K2Al4GeSiAs2 (P3m1); r2SCAN+rVV10; formation energy: -0.40 eV per atom
Al3 In1 La4 N8 (No. 152); HSE06; computed band-gap energy: 3.50 eV